Formula & Symmetry & System & Functional & Remark & top zone-centre optical mode [cm^-1] \\
\hline
FrTl2NbS4 & I-42m & +0.8% uniaxial strain along [110] & GGA-PBEsol & without LO-TO splitting & 420 \\
L21 TiPd2Sn & - & - & GGA-PBEsol & without LO-TO splitting & 180 \\
CuGeSbTe & R3m & +3.6% shear strain between [0001] and [11-20] & PET-OMAD-S (machine-learned potential) & without LO-TO splitting & 230 \\
Fe2Al & I4/mcm & - & SevenNet-l3i5 (machine-learned potential) & without LO-TO splitting & 546 \\